DFT results

DFT (LDA) run on C₇H₄Cl₂O (space group P2₁) finished: calculated band gap = 2.7 eV
DFT (LDA) run on Cs₂SiCl₅Br (space group I4mm) finished: calculated band gap = 2.6 eV
HSE06+D3(BJ) run on C₂H₆Se₆ (space group P2₁/c) finished: calculated band gap = 1.0 eV
hybrid DFT (HSE06) run on CsMnBr3 (space group P63/mmc), -2% biaxial strain in the (0001) plane (remark: not the ground state) finished: calculated band gap = 3.5 eV
hybrid DFT (HSE06) run on CaCu₃O₄ (calcium copper oxide) (space group Cmmm), ε_[010] = -1%, uniaxial (remark: doubtful) finished: calculated band gap = 2.6 eV
HSE06+D3 run on TiSnPtS₆ (titanium tin platinum sulfide) (space group R3), +1% (0001) biaxial strain finished: calculated band gap = 1.4 eV
evGW0@PBEsol run on Ga3N2P (space group Cmc21) finished: calculated band gap = 2.9 eV
HSE06@PBE run on chalcopyrite AgGaTe₂ finished: calculated band gap = 1.1 eV; vs measured: band gap 1.32 eV (chalcopyrite, 298 K, direct)